{"compound": "hexagonal SiC", "space_group": "P63mc", "system": "P_C at the (4,1) SF on (0001), 4H polytype, Zhdanov numbers counted towards the Si face, charge +1", "method": "HSE06 on r2SCAN geometries (VASP)", "remark": "not checked against measurements; uncertain by about 0.005 eV from the potential step across the fault", "segregation energy (on the site nearest the fault plane, negative if bound, from the bulk's cubic site, from the side of the polar fault on which the guest's energy is lower) [eV]": 0.101, "segregation energy (on the lowest site near the fault, negative if bound, from the bulk's cubic site, from the side of the polar fault on which the guest's energy is lower) [eV]": 0.003}
{"compound": "cubic Ag", "space_group": "Fm-3m", "system": "Ru_Ag at the (111) intrinsic stacking fault", "method": "RPBE on r2SCAN geometries", "remark": "not checked against measurements", "segregation energy (on the site nearest the fault plane, negative if bound) [eV]": 0.044, "segregation energy (on the lowest site near the fault, negative if bound) [eV]": 0.001}
{"compound": "Cu", "space_group": "Fm-3m", "system": "Pb on Cu's site at the intrinsic stacking fault on (111)", "method": "r²SCAN", "remark": "not checked against measurements", "segregation energy (on the site nearest the fault plane, negative if bound) [eV]": -0.099}
{"compound": "hexagonal GaN", "space_group": "P63mc", "system": "substitutional Mn on the Ga site at the (11-20) prismatic stacking fault, with a shift of 1/2[1-101], charge -1", "method": "HSE06 on r2SCAN geometries", "remark": "not checked against measurements", "segregation energy (on the site nearest the fault plane, negative if bound) [eV]": -0.203}